Crystal & System & Functional & Remark & Mean Cu-Cu distance [Å] & Mean Cu-Zr distance [Å] & Mean Zr-Zr distance [Å] \\
\hline
amorphous Cu60Zr40 & without spin, neighbours within 0.45 Å of the summed covalent radii & r2SCAN & a learned potential made the glass & 2.60 & 2.87 & 3.35 \\